W2Se3Te in P-6m2, no. 187 by PET-OMAD-S+D3(BJ) (machine-learned potential) -> compression modulus 72 GPa
SrZnGaGe2 in I-4m2, no. 119 by r²SCAN -> compression modulus 59 GPa
InZnRhO4 in Imma, no. 74 by GGA-PBEsol -> compression modulus 165 GPa
V4GaSi in P4/mmm, no. 123 by SevenNet-l3i5 (machine-learned potential) -> compression modulus 132 GPa
NbTa2Mo3 in Cmm2 by SevenNet-l3i5 (machine-learned potential) -> compression modulus 219 GPa
Hg2SnGeSb4 in I-4, no. 82 by SevenNet-0 (machine-learned potential) -> compression modulus 36 GPa
In2Ga2SbAs3 in P4mm, no. 99 by PET-OMAD-S (machine-learned potential) -> compression modulus 53 GPa
Sr4Pd4Sb3As in Imm2, no. 44 by PET-OMAD-S (machine-learned potential) -> compression modulus 59 GPa
PNO2F6 in Cmmm by rVV10 -> compression modulus 23 GPa
HfV3Ru4 in P4/mmm, no. 123 by GGA-PBEsol -> compression modulus 243 GPa
Pb3ZnSn2S6 in C2/m, no. 12 by SevenNet-l3i5 (machine-learned potential) -> compression modulus 20 GPa
CaCAs2 in R-3m by PET-MAD-S 1.6 (machine-learned potential) -> compression modulus 33 GPa